Calculated properties

| compound | case | theory | remark | result |
|---|---|---|---|---|
| bare Ru(0001) | surface Ru atom (bonded to 9 Ru, and to O of the adsorbate; 0.1 Å above the adsorbate-free surface's top heavy atom) beside intact adsorbed Hf(MeCp)2Me(OMe), coverage 0.63 per nm² | r²SCAN+rVV10 | partly dissociated, with a bond stretched by over 18%; at best metastable, as a reacted form is lower | shortest Ru–Ru bond length 2.60 Å; length of the longest ruthenium–ruthenium bond 2.89 Å; distance from surface Ru to the bonded O atom of the adsorbate 2.17 Å |
| amorphous indium-zinc oxide (2:1 In:Zn) | H atom (neighbours In at 1.91 Å (which has 5 O), In at 2.02 Å (5 O); nearest O at 2.71 and 2.74 Å) at interstitial H (charge -1; as H on metal; nearest metals In at 1.9 Å, In at 2.0 Å, Zn at 2.9 Å, In at 3.1 Å and In at 3.1 Å) | HSE06 on r²SCAN geometries | such values missed their lab check, which had only other elements; a learned potential made the glass; usually not the lowest form at this charge | ²H QCC (C_Q) 0.055 MHz; quadrupolar asymmetry parameter ηQ 0.10 |